| Formula | Space group | Case | Method | Remark | Result | expt. |
|---|---|---|---|---|---|---|
| fluorite-type CoSi2 | Fm-3m | (111) surface, 9.2 Å film | DFT-LDA | - | γ_surf 1.85 J m⁻² | - |
| marcasite-type RuSb2 | Pnnm | Sn substituting for Sb, 1 in 16 | PET-MAD-S 1.6+D3(BJ) (machine-learned potential) | - | energy of substitution 0.38 eV | - |
| CaN2 | I4/mmm | - | r2SCAN meta-GGA | doubtful | formation enthalpy -0.65 eV per atom | - |
| ZnHgSTe | No. 156 | neutral missing Te atom (v(Te)), 36 atoms per supercell, pure elements as reference | PET-OMAD-S (machine-learned potential) | - | formation energy 1.93 eV | - |
| (11-20) Pb₃S₂Se surface | No. 164 | t_film = 8.4 Å | HSE06 hybrid DFT | - | theoretical direct band gap 1.886 eV | - |
| α-cristobalite SiO2 | P41212 | (100) surface, 10.2 Å film | HSE06@PBE | - | conduction band minimum below the vacuum level 4.27 eV | SiO2 (phase not stated): electron affinity 0.9 eV |
| Ti6CN5 | P2/m | neutral Ti vacancy (site 3 of 4), 24-atom cell | DFT (PBEsol) | - | mean radial displacement of the defect's first coordination shell (positive outward) 0.060 angstrom; largest displacement of a host atom 0.084 angstrom | - |
| Ti₇CN₆ | No. 166 | - | DFT (PBEsol) | - | electronic density of states near the Fermi level (within about 0.4 eV) 0.377 states/eV per atom | - |
| lithium niobite (LiNbO₂) | - | (11-20) surface plane, t_film = 4.3 Å | HSE06 hybrid DFT | - | valence band maximum below the vacuum level 3.23 eV | - |
| Cs₄Sn₃PbCl₁₂ | No. 229 | - | MACE-MPA-0 (machine-learned potential) | - | bulk modulus K 23 GPa | - |
| In2NAs | P3m1 | - | PET-OMat-S (machine-learned potential) | - | volume 22.3 Å³ per atom | - |
| (100) LuZrAu₄ surface | No. 12 | t_film = 8.9 Å | r2SCAN meta-GGA | doubtful: it includes the strain energy of another functional's geometry | γ_surf 1.58 J m⁻² | - |
| MnAu₂Al | No. 225 | neutral missing Mn atom (v(Mn)), 32 atoms per supercell, pure elements as reference | PET-OMat-S (machine-learned potential) | - | formation energy 0.15 eV | - |
| AlBNSb | R3m | - | DFT (PBE) | - | electronic density of states near the Fermi level (within about 0.4 eV) 0.146 states/eV per atom | - |
| (11-20) InGaAlAs₃ surface | No. 156 | t_film = 6.3 Å | HSE06 hybrid DFT | - | theoretical energy gap 1.03 eV | - |
| InGaTe₂ | No. 166 | neutral Ga self-interstitial (Gaᵢ), 28 atoms per supercell | r2SCAN meta-GGA | - | largest displacement of a host atom 1.127 angstrom | - |